Calculated properties

With transition-state theory on ωB97M-V//r2SCAN+rVV10 with a CCSD(T) cluster correction, we obtain for the reaction O-H* + (O)2GaMe* → (O)3Ga* + CH4 (later ligand exchange; following O-H* + GaMe3 → O-GaMe2* + CH4 and then O-H* + O-GaMe2* → (O)2GaMe* + CH4; the grafted Ga is bonded to two O of the surface) on amorphous SiO2 with 4.1 OH per nm² (1.45 nm² cell) (remark: r2SCAN+rVV10 missed its lab check on barriers; may be largely strain; one patch of a glass that a learned potential made) a decadic logarithm of the kinetic constant for passing over the barrier, k in s⁻¹, at 100 °C of -19.8, a decadic logarithm of the kinetic constant for passing over the barrier, k in s⁻¹, at 200 °C of -13.1, a decadic logarithm of the kinetic constant for passing over the barrier, k in s⁻¹, at 300 °C of -8.7 and a decadic logarithm of the kinetic constant for passing over the barrier, k in s⁻¹, at 400 °C of -5.6.
Calculations on the reaction H* + H* → H2(g) (recombinative desorption) at the two atoms of one dimer (Ge-H and Ge-H) on Si₀.₅Ge₀.₅(001)-(2×1) at the Si in-plane lattice parameter (ε = −2.0%), otherwise clean (2.36 nm² cell) with transition-state theory on RPBE//r2SCAN+rVV10 (remark: r2SCAN+rVV10 missed its lab check on barriers; a higher saddle may lie on the way; one random arrangement of the alloy; other bonds change too; the surface rearranged as it relaxed) yield a decadic logarithm of the kinetic constant for passing over the barrier, k in s⁻¹, at 400 °C of 1.0, a decadic logarithm of the kinetic constant for passing over the barrier, k in s⁻¹, at 600 °C of 3.9, a decadic logarithm of the kinetic constant for passing over the barrier, k in s⁻¹, at 800 °C of 5.8 and a decadic logarithm of the kinetic constant for passing over the barrier, k in s⁻¹, at 1000 °C of 7.0.